PBE gives an atomically thin sheet of As4SeS5 an enthalpy of mixing from the two-dimensional end members As2Se3 and As2S3 of the same structure type of -3.044 meV atom⁻¹.